Relaxed structures from a DFT study of interstitial C near the interface of nitrided SiO2 on the polar faces of 4H-SiC

They can include metastable forms and reference structures, such as a clean host or a free molecule. Learned potentials proposed many of the starting structures, and made any amorphous part.

A periodic cell (C84H3N13O62Si122, charge +2), relaxed in r2SCAN:
284
Lattice="11.0972 0 0 -0.4268 11.089 0 -0.4669 -0.38 26.8402" pbc="T T T"
C 7.995 0.691 0.552
C 2.037 2.05 0.74
C 3.305 7.288 0.721
C 0.222 7.951 0.74
C 10.141 2.929 0.809
C 6.363 6.517 0.779
N 5.016 1.371 0.93
C 1.222 5.054 0.875
N 8.39 8.781 0.902
N 5.415 9.556 0.872
N 2.46 10.242 0.948
N 10.555 10.965 0.909
N 7.108 3.604 0.97
N 4.203 4.279 0.976
N 9.272 5.829 1.006
Si 9.739 1.125 1.326
Si 5.046 7.851 1.313
Si 10.055 9.289 1.328
Si 7.115 9.999 1.271
Si 1.586 0.313 1.385
Si 6.691 1.897 1.362
Si 3.773 2.581 1.384
Si 0.773 3.326 1.446
Si 8.787 4.132 1.442
Si 5.856 4.77 1.445
Si 2.956 5.506 1.44
Si 8.066 7.078 1.433
Si 2.007 8.549 1.361
Si 4.15 10.753 1.377
Si -0.143 6.247 1.506
C 9.693 1.128 3.224
C 6.721 1.852 3.249
C 5.006 7.768 3.216
C 2.005 8.492 3.247
C 10.135 9.236 3.231
C 7.139 10.023 3.195
C 1.589 0.371 3.265
C 3.724 2.586 3.271
C 0.755 3.328 3.305
C 8.843 4.085 3.305
C 5.867 4.824 3.307
C 2.893 5.559 3.302
C -0.108 6.28 3.342
C 7.995 7.052 3.297
C 4.153 10.727 3.259
Si 6.287 0.135 3.889
Si 3.298 0.863 3.905
Si 0.309 1.598 3.898
Si 8.417 2.348 3.899
Si 5.438 3.084 3.909
Si 2.464 3.823 3.925
Si 10.557 4.553 3.939
Si 7.568 5.323 3.933
Si 4.595 6.056 3.917
Si 1.604 6.781 3.925
Si 9.701 7.535 3.927
Si 6.712 8.293 3.876
Si 3.722 9.002 3.88
Si 0.732 9.733 3.892
Si 8.845 10.483 3.862
C 6.285 0.132 5.789
C 3.299 0.866 5.796
C 0.308 1.6 5.787
C 8.421 2.345 5.79
C 5.442 3.087 5.796
C 2.456 3.828 5.806
C 10.557 4.561 5.814
C 7.567 5.318 5.811
C 4.59 6.056 5.801
C 1.598 6.784 5.81
C 9.698 7.532 5.807
C 6.705 8.277 5.78
C 3.721 8.998 5.784
C 0.736 9.73 5.785
C 8.844 10.475 5.765
Si 1.59 0.364 6.406
Si 9.698 1.104 6.402
Si 6.716 1.853 6.422
Si 3.736 2.593 6.417
Si 0.744 3.327 6.416
Si 8.841 4.077 6.414
Si 5.861 4.817 6.427
Si 2.886 5.556 6.422
Si -0.119 6.297 6.419
Si 7.987 7.044 6.425
Si 5.004 7.778 6.423
Si 2.017 8.508 6.429
Si 10.125 9.254 6.42
Si 7.136 9.994 6.414
Si 4.151 10.724 6.419
C 1.591 0.359 8.288
C 9.697 1.099 8.283
C 6.714 1.856 8.314
C 3.74 2.595 8.296
C 0.743 3.329 8.298
C 8.834 4.081 8.286
C 5.856 4.815 8.316
C 2.885 5.556 8.3
C -0.126 6.302 8.295
C 7.987 7.04 8.318
C 5 7.773 8.316
C 2.014 8.507 8.328
C 10.125 9.256 8.314
C 7.134 9.989 8.31
C 4.148 10.721 8.318
Si -0.11 -0.11 8.939
Si 7.994 0.623 8.94
Si 5.005 1.36 8.943
Si 2.042 2.072 8.893
Si 10.1 2.832 8.873
Si 7.138 3.586 8.938
Si 4.151 4.318 8.944
Si 1.17 5.087 8.89
Si 9.272 5.798 8.931
Si 6.278 6.541 8.945
Si 0.298 8.018 8.95
Si 8.418 8.767 8.942
Si 3.296 7.274 8.956
Si 5.428 9.49 8.951
Si 2.438 10.232 8.956
C 10.091 2.83 10.727
C 7.995 0.628 10.843
C 5 1.36 10.844
C 2.05 2.06 10.759
C 7.142 3.591 10.838
C 1.169 5.098 10.754
C 9.271 5.794 10.835
C 6.277 6.539 10.844
C 8.419 8.774 10.841
C -0.103 -0.103 10.852
C 4.15 4.317 10.853
C 3.285 7.267 10.867
C 0.285 8.014 10.863
C 5.421 9.48 10.857
C 2.431 10.228 10.873
Si 0.737 3.326 11.155
Si 9.714 1.138 11.445
Si 6.706 1.867 11.448
Si 8.868 4.058 11.44
Si 7.992 7.042 11.433
Si 1.595 0.388 11.507
Si 3.711 2.591 11.465
Si 5.863 4.813 11.469
Si 2.854 5.531 11.473
Si -0.122 6.269 11.467
Si 4.992 7.747 11.493
Si 1.991 8.498 11.476
Si 10.122 9.275 11.474
Si 7.126 9.995 11.462
Si 4.148 10.723 11.469
C 0.74 3.318 12.883
C 6.69 1.878 13.325
C 7.997 7.05 13.306
C 9.733 1.165 13.353
C 3.693 2.602 13.384
C 8.901 4.05 13.375
C 5.891 4.822 13.384
C 2.833 5.495 13.412
C -0.13 6.246 13.423
C 4.972 7.718 13.425
C 1.972 8.492 13.374
C 10.112 9.301 13.4
C 7.119 10.005 13.358
C 4.143 10.708 13.37
C 1.596 0.406 13.527
Si 0.365 1.834 13.912
Si 8.412 2.353 13.939
Si 2.224 3.731 13.888
Si -0.371 4.375 13.893
Si 7.633 5.319 13.9
Si 9.677 7.568 13.937
Si 3.696 8.982 13.93
Si 6.264 0.155 13.957
Si 3.342 0.882 14.028
Si 5.426 3.12 13.993
Si 1.572 6.732 13.987
Si 6.701 8.26 13.977
Si 8.811 10.549 13.958
Si 4.553 5.958 14.051
Si 0.709 9.735 14.072
C 0.76 3.314 15.204
O 7.82 5.458 15.537
H 6.722 8.247 15.462
O 8.407 2.179 15.583
O 3.486 8.927 15.568
O 8.587 10.714 15.614
N 6.32 0.398 15.71
O 3.656 0.962 15.659
O 4.538 5.675 15.703
N 9.503 7.734 15.683
N 5.388 3.102 15.764
N 1.609 6.782 15.778
N 0.709 9.375 15.862
Si 7.943 0.741 16.204
Si 5.08 1.461 16.305
H 0.749 3.265 16.297
Si 2.129 8.409 16.256
Si 8.909 6.277 16.377
O 10.28 5.351 16.521
Si 5.005 4.489 16.731
Si 10.43 8.749 16.696
Si 0.594 6.053 16.902
O 6.098 5.172 17.749
O 7.947 0.852 17.788
O 3.901 3.924 17.834
O 8.28 6.674 17.786
O -0.063 7.484 17.764
O 2.497 8.332 17.808
O 4.94 1.521 17.932
O 9.789 9.562 17.927
O 1.077 5.563 18.394
Si 6.881 6.338 18.526
Si 4.003 2.581 18.75
O 6.022 7.706 18.661
O 0.289 0.602 18.821
O 2.53 1.942 18.958
Si 7.62 0.396 19.287
Si 0.344 6.77 19.26
Si 2.49 8.815 19.328
O 6.012 10.359 19.343
Si 10.003 10.454 19.258
O 2.076 10.365 19.377
Si 1.734 0.7 19.56
Si 5.559 8.838 19.725
O 8.997 -0.252 19.808
O 3.957 8.696 19.95
O 7.437 5.849 19.966
O 1.407 7.729 20.021
O 7.423 1.756 20.138
O 10.204 6.208 20.132
O 4.581 2.842 20.235
O -0.373 9.769 20.581
O 1.579 4.365 20.774
Si 8.795 5.538 20.769
O 8.944 3.92 20.884
O 6.221 8.448 21.136
O 1.422 0.833 21.16
Si 7.915 2.726 21.348
C 1.368 5.086 21.601
Si 5.118 2.66 21.745
Si 0.205 10.658 21.848
O 6.543 3.43 21.881
O 7.565 10.461 22.14
O 5.444 1.131 22.168
O 8.644 6.192 22.225
O 8.648 1.858 22.503
Si 6.589 9.232 22.488
O 10.509 0.055 22.755
O 3.956 3.196 22.753
O 1.257 9.891 22.815
Si 8.952 0.339 23.002
O 5.279 9.828 23.216
Si 1.326 5.809 23.445
O 7.338 8.194 23.428
Si 5.279 0.262 23.529
Si 7.749 6.652 23.484
O 2.366 6.986 23.493
O 6.446 5.705 23.649
O 3.704 0.279 23.808
O 1.887 4.387 23.838
O -0.145 6.135 23.837
Si 3.304 3.611 24.167
Si 2.051 10.394 24.151
O 8.607 -0.013 24.557
O 4.657 7.309 24.645
O 6.138 0.861 24.78
O 4.314 4.651 24.849
Si 5.383 5.865 24.849
O 8.606 6.595 24.832
Si 3.098 7.605 24.841
O 2.676 9.129 24.921
O 1.504 0.135 25.12
O 2.739 2.463 25.127
O 0 2.21 25.214
Si 10.034 6.048 25.226
O 8.293 2.331 25.343
Si 7.603 0.84 25.529
O 9.922 4.455 25.459
Si 1.445 1.64 25.725
Si 9.743 2.885 25.842
O 2.581 6.748 26.113
O 6.196 5.918 26.222
O -0.293 7.135 26.167
H 0.787 4.674 26.624

A periodic cell (C84H3N13O62Si122, net moment 2 μB), relaxed in r2SCAN:
284
Lattice="11.0972 0 0 -0.4268 11.089 0 -0.4669 -0.38 26.8402" pbc="T T T"
C 8 0.692 0.556
C 2.04 2.047 0.749
C 3.311 7.287 0.72
C 0.223 7.955 0.743
C 10.146 2.927 0.812
C 6.373 6.525 0.773
N 5.02 1.376 0.937
C 1.226 5.058 0.88
N 8.392 8.786 0.91
N 5.421 9.565 0.878
N 10.557 10.968 0.918
N 7.112 3.608 0.97
N 4.201 4.281 0.988
N 9.271 5.832 1.027
N 2.464 10.248 0.959
Si 9.742 1.13 1.324
Si 5.048 7.854 1.301
Si 10.059 9.291 1.328
Si 7.119 10.005 1.27
Si 1.589 0.318 1.386
Si 6.696 1.901 1.355
Si 3.771 2.584 1.379
Si 0.778 3.328 1.44
Si 8.794 4.136 1.435
Si 5.857 4.778 1.432
Si 2.956 5.514 1.442
Si 8.069 7.081 1.435
Si 2.012 8.55 1.353
Si 4.154 10.758 1.373
Si -0.14 6.251 1.499
C 9.694 1.135 3.226
C 6.723 1.861 3.247
C 5.01 7.776 3.213
C 2.008 8.499 3.247
C 10.136 9.245 3.235
C 7.141 10.032 3.198
C 1.59 0.377 3.269
C 3.726 2.593 3.272
C 0.757 3.335 3.305
C 8.844 4.09 3.304
C 5.87 4.834 3.301
C 2.894 5.565 3.308
C -0.106 6.288 3.343
C 7.998 7.062 3.301
C 4.155 10.736 3.259
Si 6.288 0.145 3.885
Si 3.3 0.872 3.902
Si 0.31 1.607 3.895
Si 8.418 2.357 3.895
Si 5.44 3.095 3.902
Si 2.465 3.831 3.923
Si 10.559 4.562 3.934
Si 7.57 5.332 3.927
Si 4.597 6.066 3.911
Si 1.606 6.789 3.922
Si 9.704 7.543 3.924
Si 6.713 8.302 3.873
Si 3.724 9.01 3.875
Si 0.734 9.74 3.89
Si 8.847 10.491 3.861
C 6.285 0.147 5.785
C 3.299 0.879 5.793
C 0.307 1.613 5.785
C 8.42 2.358 5.787
C 5.442 3.101 5.791
C 2.456 3.84 5.804
C 10.556 4.574 5.81
C 7.567 5.331 5.806
C 4.591 6.07 5.797
C 1.598 6.798 5.807
C 9.698 7.545 5.805
C 6.704 8.291 5.778
C 3.721 9.012 5.78
C 0.736 9.743 5.783
C 8.843 10.488 5.764
Si 1.589 0.378 6.401
Si 9.696 1.119 6.398
Si 6.715 1.868 6.418
Si 3.736 2.607 6.412
Si 0.743 3.341 6.412
Si 8.84 4.09 6.409
Si 5.861 4.831 6.422
Si 2.886 5.57 6.417
Si -0.119 6.311 6.414
Si 7.987 7.058 6.42
Si 5.003 7.792 6.419
Si 2.017 8.521 6.425
Si 10.125 9.268 6.416
Si 7.135 10.008 6.41
Si 4.151 10.737 6.415
C 1.589 0.379 8.28
C 9.694 1.118 8.277
C 6.712 1.875 8.308
C 3.738 2.613 8.289
C 0.74 3.348 8.291
C 8.831 4.1 8.28
C 5.854 4.832 8.309
C 2.884 5.573 8.293
C -0.129 6.32 8.287
C 7.984 7.057 8.311
C 4.998 7.79 8.308
C 2.012 8.525 8.32
C 10.123 9.275 8.306
C 7.131 10.008 8.303
C 4.147 10.74 8.31
Si -0.112 -0.089 8.934
Si 7.991 0.643 8.937
Si 5.003 1.38 8.939
Si 2.039 2.092 8.888
Si 10.097 2.852 8.87
Si 7.136 3.605 8.937
Si 4.149 4.337 8.941
Si 1.168 5.107 8.886
Si 9.269 5.816 8.927
Si 6.274 6.559 8.94
Si 0.295 8.037 8.944
Si 8.415 8.787 8.936
Si 5.425 9.508 8.947
Si 2.436 10.252 8.948
Si 3.293 7.292 8.95
C 2.046 2.087 10.75
C 10.085 2.854 10.72
C 1.165 5.123 10.744
C -0.107 -0.075 10.838
C 7.99 0.651 10.835
C 4.996 1.384 10.835
C 7.139 3.614 10.833
C 4.147 4.34 10.844
C 9.267 5.817 10.825
C 6.271 6.559 10.834
C 0.279 8.038 10.847
C 8.414 8.798 10.827
C 5.415 9.501 10.848
C 3.28 7.289 10.854
C 2.428 10.255 10.855
Si 0.732 3.353 11.152
Si 9.71 1.164 11.442
Si 6.702 1.891 11.447
Si 8.865 4.084 11.444
Si 7.985 7.066 11.423
Si 1.592 0.415 11.501
Si 3.706 2.616 11.463
Si 5.857 4.836 11.471
Si 2.85 5.554 11.471
Si -0.126 6.295 11.467
Si 4.984 7.767 11.491
Si 1.986 8.524 11.463
Si 10.118 9.302 11.464
Si 7.121 10.017 11.457
Si 4.143 10.747 11.461
C 0.728 3.352 12.876
C 9.725 1.195 13.344
C 6.685 1.904 13.318
C 7.986 7.078 13.281
C 1.967 8.525 13.337
C 7.111 10.029 13.345
C 3.686 2.63 13.375
C 8.895 4.078 13.374
C 5.884 4.846 13.38
C 2.827 5.522 13.398
C -0.137 6.28 13.405
C 4.962 7.74 13.416
C 10.108 9.339 13.369
C 4.138 10.738 13.351
C 1.592 0.44 13.497
Si 0.359 1.865 13.904
Si 8.405 2.381 13.942
Si 2.211 3.761 13.884
Si -0.374 4.413 13.905
Si 7.627 5.354 13.899
Si 9.664 7.612 13.925
Si 3.681 9.011 13.914
Si 8.804 10.575 13.949
Si 6.257 0.179 13.952
Si 3.335 0.908 14.017
Si 5.418 3.144 13.996
Si 1.567 6.773 13.982
Si 6.693 8.283 13.968
Si 4.541 5.977 14.06
Si 0.707 9.769 14.058
C 0.749 3.329 15.196
H 6.7 8.273 15.449
O 7.806 5.518 15.523
O 3.466 8.985 15.537
O 3.645 0.983 15.644
O 8.389 2.204 15.584
N 9.437 7.832 15.632
O 8.566 10.753 15.591
N 6.306 0.419 15.698
O 4.534 5.673 15.706
N 1.619 6.838 15.725
N 5.377 3.113 15.759
N 0.708 9.444 15.812
Si 7.927 0.762 16.208
Si 2.111 8.447 16.246
Si 5.067 1.475 16.309
H 0.744 3.303 16.285
O 10.276 5.453 16.433
Si 8.902 6.362 16.354
Si 10.441 8.78 16.681
Si 4.999 4.49 16.752
Si 0.542 6.237 16.907
O -0.009 7.607 17.626
O 6.118 5.147 17.747
O 7.911 0.856 17.79
O 3.904 3.906 17.849
O 8.251 6.737 17.752
O 2.574 8.334 17.766
O 4.943 1.529 17.931
O 9.751 9.634 17.866
O 1.134 5.506 18.209
Si 6.909 6.311 18.541
O 5.994 7.637 18.698
Si 3.981 2.562 18.775
O 0.272 0.588 18.867
O 2.54 1.851 18.939
Si 7.593 0.353 19.285
Si 2.45 8.705 19.316
O 6.002 10.3 19.315
Si 9.99 10.417 19.257
O 2 10.257 19.368
Si 1.734 0.625 19.573
Si 0.764 6.12 19.674
Si 5.522 8.792 19.732
O 8.978 -0.272 19.799
O 7.523 5.79 19.936
O 1.468 7.568 19.986
O 3.929 8.678 19.951
O 10.282 5.984 20.091
O 7.345 1.684 20.165
O 4.525 2.808 20.272
O 1.609 4.983 20.532
O -0.408 9.736 20.598
Si 8.879 5.434 20.755
O 8.89 3.811 20.892
O 6.186 8.42 21.147
O 1.47 0.754 21.181
Si 7.838 2.666 21.368
Si 5.028 2.655 21.801
C 1.284 4.788 21.777
O 6.478 3.387 21.906
Si 0.197 10.612 21.856
O 7.595 10.388 22.135
O 5.357 1.115 22.215
O 8.681 6.121 22.203
O 8.556 1.799 22.536
Si 6.598 9.18 22.493
O 10.508 0.069 22.753
O 3.893 3.214 22.82
O 1.206 9.832 22.859
Si 8.943 0.296 22.999
Si 1.36 5.619 23.346
O 5.321 9.806 23.253
O 7.355 8.129 23.408
Si 7.805 6.593 23.465
O 2.363 6.886 23.471
Si 5.258 0.221 23.56
O 6.501 5.654 23.669
O 3.694 0.159 23.868
O -0.067 6.105 23.882
Si 2.022 10.294 24.192
Si 3.311 3.608 24.288
O 1.946 4.465 24.315
O 8.597 -0.055 24.561
O 4.635 7.211 24.652
O 6.13 0.844 24.802
O 8.66 6.575 24.816
Si 3.053 7.481 24.801
Si 5.43 5.807 24.861
O 4.485 4.503 24.954
O 2.63 9.015 24.952
O 1.495 0.069 25.169
O 0.024 2.182 25.231
O 2.82 2.339 25.165
Si 10.104 6.036 25.191
O 8.317 2.304 25.348
Si 7.607 0.824 25.517
O 9.924 4.448 25.508
Si 1.473 1.598 25.722
Si 9.767 2.876 25.835
O 2.593 6.681 26.143
O 6.263 5.962 26.231
O -0.291 7.139 26.189
H 0.811 4.684 26.629

A periodic cell (C84H3N13O62Si122, charge -1, net moment 1 μB), relaxed in r2SCAN:
284
Lattice="11.0972 0 0 -0.4268 11.089 0 -0.4669 -0.38 26.8402" pbc="T T T"
C 7.993 0.698 0.549
C 2.03 2.05 0.738
C 3.297 7.284 0.711
C 0.215 7.947 0.703
C 10.137 2.936 0.803
C 6.358 6.517 0.767
N 5.01 1.376 0.932
C 1.222 5.054 0.872
N 8.38 8.786 0.9
N 5.411 9.565 0.873
N 10.548 10.967 0.91
N 7.099 3.605 0.973
N 4.196 4.281 0.989
N 9.258 5.824 1.019
N 2.455 10.247 0.955
Si 9.733 1.136 1.313
Si 5.036 7.851 1.285
Si 2.001 8.547 1.342
Si 10.052 9.286 1.307
Si 7.107 10.009 1.26
Si 1.581 0.32 1.376
Si 6.688 1.898 1.355
Si 3.761 2.584 1.371
Si 0.769 3.328 1.432
Si 8.784 4.132 1.434
Si 5.848 4.777 1.436
Si 2.949 5.514 1.437
Si 8.059 7.077 1.42
Si 4.146 10.757 1.369
Si -0.15 6.247 1.475
C 9.687 1.133 3.22
C 6.714 1.857 3.248
C 5 7.773 3.205
C 1.997 8.497 3.24
C 10.13 9.238 3.22
C 7.134 10.03 3.192
C 1.582 0.376 3.263
C 3.718 2.59 3.268
C 0.75 3.333 3.301
C 8.836 4.087 3.304
C 5.862 4.829 3.305
C 2.886 5.562 3.305
C -0.114 6.287 3.327
C 7.987 7.058 3.291
C 4.148 10.733 3.257
Si 6.281 0.141 3.878
Si 3.292 0.868 3.895
Si 0.304 1.602 3.889
Si 8.411 2.353 3.888
Si 5.432 3.091 3.901
Si 2.459 3.828 3.917
Si 10.551 4.561 3.924
Si 7.563 5.329 3.922
Si 4.589 6.062 3.906
Si 1.596 6.786 3.91
Si 9.696 7.539 3.911
Si 6.707 8.299 3.864
Si 3.715 9.006 3.866
Si 0.727 9.738 3.88
Si 8.844 10.486 3.851
C 6.282 0.14 5.784
C 3.296 0.874 5.791
C 0.305 1.609 5.783
C 8.418 2.352 5.786
C 5.438 3.095 5.792
C 2.453 3.835 5.802
C 10.554 4.57 5.806
C 7.563 5.326 5.806
C 4.586 6.065 5.796
C 1.593 6.792 5.803
C 9.695 7.539 5.798
C 6.701 8.285 5.774
C 3.717 9.005 5.776
C 0.732 9.737 5.779
C 8.842 10.482 5.759
Si 1.586 0.372 6.398
Si 9.694 1.112 6.394
Si 6.712 1.862 6.415
Si 3.733 2.601 6.411
Si 0.74 3.336 6.409
Si 8.838 4.085 6.406
Si 5.857 4.826 6.42
Si 2.881 5.565 6.414
Si -0.123 6.306 6.41
Si 7.984 7.052 6.417
Si 5 7.786 6.416
Si 2.013 8.515 6.42
Si 10.122 9.261 6.411
Si 7.134 10.001 6.405
Si 4.147 10.731 6.411
C 1.586 0.371 8.281
C 9.691 1.11 8.277
C 6.708 1.867 8.308
C 3.735 2.607 8.291
C 0.737 3.341 8.292
C 8.829 4.093 8.28
C 5.85 4.825 8.311
C 2.88 5.567 8.295
C -0.131 6.313 8.288
C 7.982 7.05 8.312
C 4.995 7.783 8.31
C 2.008 8.517 8.32
C 10.12 9.266 8.307
C 7.128 10 8.303
C 4.143 10.732 8.311
Si -0.115 -0.099 8.934
Si 7.987 0.635 8.936
Si 5 1.371 8.939
Si 2.036 2.085 8.889
Si 10.094 2.844 8.87
Si 7.133 3.598 8.936
Si 4.146 4.331 8.945
Si 1.165 5.1 8.889
Si 9.268 5.81 8.93
Si 6.273 6.552 8.942
Si 0.293 8.028 8.947
Si 8.413 8.778 8.938
Si 5.422 9.501 8.946
Si 3.29 7.285 8.953
Si 2.432 10.242 8.951
C 10.084 2.845 10.721
C -0.11 -0.086 10.841
C 7.987 0.641 10.835
C 4.993 1.374 10.836
C 2.043 2.078 10.751
C 7.137 3.605 10.833
C 1.163 5.114 10.751
C 9.268 5.809 10.832
C 6.272 6.552 10.838
C 8.412 8.788 10.832
C 5.413 9.492 10.849
C 4.145 4.334 10.852
C 3.279 7.278 10.859
C 0.278 8.027 10.855
C 2.424 10.24 10.862
Si 0.73 3.344 11.157
Si 9.708 1.154 11.442
Si 6.699 1.881 11.447
Si 8.863 4.073 11.445
Si 7.986 7.057 11.433
Si 1.59 0.405 11.504
Si 3.703 2.607 11.465
Si 5.86 4.829 11.478
Si 2.844 5.547 11.484
Si -0.125 6.285 11.483
Si 4.983 7.759 11.494
Si 1.984 8.507 11.479
Si 10.117 9.291 11.473
Si 7.118 10.008 11.458
Si 4.139 10.736 11.465
C 0.729 3.34 12.882
C 9.723 1.183 13.342
C 6.682 1.894 13.318
C 7.991 7.069 13.294
C 7.108 10.019 13.347
C 3.685 2.62 13.375
C 8.896 4.064 13.371
C 5.893 4.84 13.39
C 2.822 5.512 13.416
C -0.135 6.266 13.43
C 4.963 7.73 13.417
C 1.966 8.502 13.357
C 10.11 9.326 13.38
C 4.136 10.723 13.356
C 1.591 0.428 13.496
Si 0.357 1.851 13.908
Si 8.403 2.369 13.938
Si 2.211 3.748 13.893
Si -0.376 4.398 13.911
Si 7.644 5.344 13.92
Si 9.668 7.599 13.949
Si 3.68 8.995 13.926
Si 6.253 0.17 13.955
Si 3.333 0.898 14.015
Si 5.417 3.137 13.998
Si 1.564 6.75 14.046
Si 6.694 8.273 13.973
Si 8.803 10.564 13.95
Si 4.543 5.969 14.062
Si 0.715 9.755 14.068
C 0.739 3.314 15.203
O 7.882 5.492 15.537
H 6.701 8.264 15.453
O 3.477 8.955 15.548
O 3.64 0.977 15.64
O 8.387 2.197 15.579
O 8.555 10.746 15.588
N 6.299 0.417 15.699
O 4.534 5.677 15.703
N 9.467 7.814 15.655
N 5.371 3.112 15.758
N 1.622 6.809 15.804
N 0.729 9.437 15.814
Si 7.921 0.757 16.206
Si 5.056 1.475 16.311
H 0.73 3.289 16.292
Si 2.124 8.435 16.281
Si 8.941 6.354 16.408
O 10.311 5.459 16.588
Si 4.995 4.495 16.75
Si -0.632 8.786 16.692
Si 0.58 6.244 17.075
O 6.113 5.172 17.722
O 0.015 7.659 17.674
O 7.917 0.852 17.785
O 3.906 3.923 17.849
O 8.208 6.785 17.752
O 2.595 8.371 17.801
O 9.777 9.688 17.842
O 4.923 1.537 17.925
O 1.149 5.579 18.432
Si 6.868 6.344 18.538
O 5.938 7.662 18.704
Si 3.973 2.582 18.781
O 0.236 0.652 18.894
O 2.521 1.903 18.922
Si 7.598 0.353 19.283
Si 2.427 8.787 19.343
O 1.996 10.346 19.33
O 5.985 10.328 19.312
Si 9.993 10.443 19.254
Si 1.711 0.698 19.579
Si 5.496 8.826 19.746
O 8.533 10.77 19.791
O 7.445 5.801 19.936
Si 0.727 6.217 19.91
O 1.407 7.733 20.042
O 3.907 8.755 19.99
O 7.4 1.697 20.149
O 10.159 6.148 20.065
O 4.594 2.771 20.25
O -0.401 9.773 20.592
Si 8.828 5.486 20.733
O 8.907 3.856 20.849
O 1.945 4.077 21.039
O 6.19 8.453 21.149
O 1.468 0.79 21.19
Si 7.896 2.687 21.344
C 1.402 5.202 21.282
Si 5.096 2.609 21.774
O 6.529 3.369 21.9
Si 0.213 10.634 21.852
O 5.426 1.06 22.171
O 8.604 6.108 22.204
O 7.595 10.411 22.159
O 8.63 1.821 22.507
Si 6.604 9.194 22.507
O 10.525 0.049 22.774
O 4.013 3.113 22.843
O 1.238 9.855 22.841
Si 8.966 0.315 23.003
Si 1.343 5.691 23.08
O 5.326 9.798 23.284
O 7.356 8.139 23.422
Si 5.276 0.225 23.549
Si 7.762 6.589 23.476
O 2.363 6.91 23.467
O 6.432 5.684 23.673
O -0.068 6.127 23.765
O 3.712 0.189 23.868
O 1.873 4.394 23.891
Si 3.248 3.626 24.16
Si 2.035 10.321 24.183
O 8.615 -0.011 24.569
O 4.612 7.277 24.714
O 6.138 0.866 24.789
O 8.658 6.538 24.799
Si 3.014 7.498 24.806
O 4.315 4.609 24.889
Si 5.352 5.839 24.857
O 2.605 9.039 24.962
O 2.743 2.438 25.145
Si 10.142 6.046 25.105
O 1.506 0.099 25.151
O -0.015 2.161 25.221
O 8.296 2.348 25.347
Si 7.606 0.855 25.515
O 9.977 4.463 25.475
Si 1.451 1.625 25.706
Si 9.758 2.901 25.824
O 2.541 6.683 26.138
O -0.285 7.144 26.137
O 6.208 5.901 26.223
H 0.806 4.682 26.622
